| crystal | space group | system | method | calculated widest gap near the Fermi level [eV] | calculated gap between filled and empty levels [eV] |
|---|---|---|---|---|---|
| SnGeSi4N8 | Pm | neutral nitrogen vacancy (site 6 of 8), periodic cell with 28 atoms | DFT-r2SCAN | 1.430 | 0.000 |